Task: estimate the HSE03 result for BaGa2As2 (P2_1/c) (pressurized to 1.5 GPa).
Answer: calculated energy gap 1.59 eV

Q: What does MACE-MPA-0 (machine-learned potential) give for PbSnSeTe (P4/mmm) ((001) plane strained biaxially by -1.5%)?
A: The average volume per atom is 31.0 Å^3/atom.

Q: What does DFT (PBEsol) give for Ga2AlSbAs2 (I-4m2)?
A: The mass density is 4.931 g/cm^3, the nearest-neighbor distance averaged over all atoms is 2.499 Å, the length of lattice vector a is 4.124 Å, the length of lattice vector c is 17.35 Å and the average of the 4 shortest interatomic distances from the Sb site is 2.599 Å.

Task: estimate the DFT (PBE) result for ordered Mg0.4Cd0.2Zn0.4O (R3m) (R3m ordered phase, 30% dissimilar pairs).
Answer: enthalpy of formation -1.80 eV atom⁻¹

Q: What does DFT (PBEsol) give for pyrochlore cadmium pyrotantalate?
A: The length of lattice vector a is 10.39 Å, the mass density is 8.266 g/cm^3, the nearest-neighbor distance averaged over all atoms is 2.046 Å, the smallest first-neighbour distance of cadmium is 2.250 Å and the longest Cd bond length in the first coordination shell is 2.250 Å.
In experiments on Cd2Ta2O7 (Fd-3m), a = 10.376 Å (cubic, romeite type).

Q: What does DFT-LDA give for ScSnSe2I (I-4m2)?
A: The enthalpy of formation is -0.99 eV atom⁻¹.

Q: What does DFT-LDA give for Heusler TiFe2Sn (remark: doubtful)?
A: The DOS within ~0.2 eV of EF is 0.161 states/eV per atom.

Q: What does DFT (r2SCAN) give for BaAgV2F11 (I4/m)?
A: The net magnetic moment μ is 0.13 μ_B/atom.

Q: What does optB88-vdW give for Ag2VNbO6 (R3) (remark: doubtful)?
A: The effective mass of electrons is 1.92 mₑ.

Task: estimate the DFT-LDA result for ZrMoN2 (P-6m2).
Answer: DOS within ~0.2 eV of EF 0.270 states/eV per atom and ⟨vF⟩ 2.491 10⁵ m/s

Q: What does DFT (r2SCAN) give for Cs2AgYCl6 (Fm-3m) (remark: doubtful)?
A: The effective mass of electrons is 0.51 mₑ.

Q: What does DFT (PBEsol) give for Cs2PbSnCl6 (P4/mmm)?
A: The average volume per atom is 35.6 Å^3/atom.

Q: What does DFT (PBEsol) give for stannite-type CZGeS?
A: The C13 is 71.10 GPa, the C33 is 115.6 GPa, the C44 is 50.30 GPa, the VRH Poisson's ratio is 0.316, the polycrystalline longitudinal sound velocity is 5.463 km/s and the aggregate shear-wave velocity VS is 2.835 km/s.

Q: What does vdW-DF-cx give for ordered Hf0.5Zr0.5C (R-3m)?
A: The DOS within ~0.2 eV of EF is 0.147 states/eV per atom.

Task: estimate the AM05 result for L12 Cu3Ag (Pm-3m).
Answer: DOS within ~0.2 eV of EF 0.276 states/eV per atom, Voigt–Reuss–Hill shear modulus 52.01 GPa, Young's modulus (Voigt–Reuss–Hill average) 140.7 GPa, C11 184.6 GPa, C12 145.9 GPa and VRH Poisson's ratio 0.352

Q: What does PBEsol+D3(BJ) give for a two-dimensional structure of GeS (germanium(II) sulfide) (biaxial strain ε∥ = +0.5%) (remark: doubtful: it relaxed to a cell whose proportions differ from the given one's by over 8%)?
A: The calculated lowest direct bandgap is 1.677 eV.